Comparing methods with experiment: density

### Pb4(BO3)2(SO4) (P21/c)
| source | value | notes |
|---|---|---|
| lab | 7 g/cm³ | monoclinic, X-ray density |
| DFT (r2SCAN) | 6.91 g/cm³ | calculated |

### Mg3Si2O5(OH)4 (P63cm)
| source | value | notes |
|---|---|---|
| lab | 2560 kg/m³, or 2.56 g/cm³ | antigorite |
| r2SCAN+rVV10 | 2.62 g/cm³ | calculated |

### PuSi2 (I41/amd)
| source | value | notes |
|---|---|---|
| lab | 9.1 g/cm³ | - |
| lab | 9.08 g/cm³ | α, tetragonal, C_c (ThSi2 type), calculated from lattice constants, X-ray |
| DFT (r2SCAN) | 8.79 g/cm³ | calculated |

### barium chlorapatite (Ba5(PO4)3Cl)
| source | value | notes |
|---|---|---|
| lab | 4.83 g/cm³ | alforsite, apatite type |
| hybrid DFT (HSE06) | 4.72 g/cm³ | calculated |
| DFT (r2SCAN) | 4.75 g/cm³ | calculated |

### spinel FeIn2S4
| source | value | notes |
|---|---|---|
| lab | 4.67 g/cm³ | indite, calculated from X-ray cell |
| DFT (r2SCAN) | 4.56 g/cm³ | calculated |
| DFT-PBE | 4.531 g/cm³ | calculated |
| DFT-PBEsol | 4.747 g/cm³ | calculated |

### LiInSe2 (Pna21)
| source | value | notes |
|---|---|---|
| lab | 4.47 g/cm³ | orthorhombic |
| r2SCANh | 4.42 g/cm³ | calculated |
| r2SCAN+rVV10 | 4.48 g/cm³ | calculated |
| DFT (r2SCAN) | 4.39 g/cm³ | calculated |
| hybrid DFT (HSE06) | 4.39 g/cm³ | calculated |
| DFT-PBE | 4.278 g/cm³ | calculated |
| DFT-PBEsol | 4.479 g/cm³ | calculated |

### Na2CuSi4O10 (P-1)
| source | value | notes |
|---|---|---|
| lab | 2.9 g/cm³ | litidionite type, triclinic, single crystal |
| r2SCAN+U | 2.97 g/cm³ | calculated |
| DFT (r2SCAN) | 2.97 g/cm³ | calculated |

### cubic perovskite SrFeO3 (Pm-3m)
| source | value | notes |
|---|---|---|
| lab | 5.488 g/cm³ | perovskite, from unit-cell volume |
| r2SCANh | 5.68 g/cm³ | calculated |
| hybrid DFT (HSE06) | 5.64 g/cm³ | calculated |
| r2SCAN+U | 5.57 g/cm³ | calculated |
| DFT-PBE | 5.61 g/cm³ | calculated |
| DFT-PBEsol | 5.816 g/cm³ | calculated |
| DFT (r2SCAN) | 5.66 g/cm³ | calculated |
| r2SCAN+rVV10 | 5.72 g/cm³ | calculated |

### KBF4 (Pnma)
| source | value | notes |
|---|---|---|
| lab | 2.56 g/cm³ | - |
| DFT (r2SCAN) | 2.1 g/cm³ | calculated |

### SrAg2SiS4 (I-42m)
| source | value | notes |
|---|---|---|
| lab | 4.379 g/cm³ | tetragonal, X-ray density |
| DFT (r2SCAN) | 4.35 g/cm³ | calculated |
| DFT-PBE | 4.26 g/cm³ | calculated |
| r2SCAN+rVV10 | 4.43 g/cm³ | calculated |
| hybrid DFT (HSE06) | 4.3 g/cm³ | calculated |

### fcc Xe
| source | value | notes |
|---|---|---|
| lab | 3.6 g/cm³ | solid |
| lab | 3560 kg/m³, or 3.56 g/cm³ | fcc |
| r2SCAN+D3(BJ) | 3.557 g/cm³ | calculated |

### Pu2C3-type Y2C3
| source | value | notes |
|---|---|---|
| lab | 5.09 g/cm³ | Pu2C3 type, X-ray density; prepared at 70 kbar, 1300 C, X-ray diffraction |
| DFT-PBEsol | 5.254 g/cm³ | calculated |
| r2SCAN+rVV10 | 5.11 g/cm³ | calculated |
| DFT-PBE | 5.07 g/cm³ | calculated |
| DFT (r2SCAN) | 5.07 g/cm³ | calculated |

### Mn2GeO4 (Imma)
| source | value | notes |
|---|---|---|
| lab | 5.13 g/cm³ | β, modified spinel, X-ray density, quenched from high pressure, X-ray diffraction |
| r2SCAN+U | 5.11 g/cm³ | calculated |
| DFT (r2SCAN) | 5.16 g/cm³ | calculated |

### AlB2-type YbSi2
| source | value | notes |
|---|---|---|
| lab | 7.54 g/cm³ | hexagonal |
| DFT (r2SCAN) | 6.95 g/cm³ | calculated |

### hexagonal Laves phase MoBe2
| source | value | notes |
|---|---|---|
| lab | 6.058 g/cm³ | X-ray density |
| r2SCAN+rVV10 | 6.11 g/cm³ | calculated |
| DFT (r2SCAN) | 6.09 g/cm³ | calculated |
| DFT-PBEsol | 6.19 g/cm³ | calculated |

### NH4ClO3 (R3m)
| source | value | notes |
|---|---|---|
| lab | 1.91 g/cm³ | trigonal |
| r2SCAN+D4 | 1.99 g/cm³ | calculated |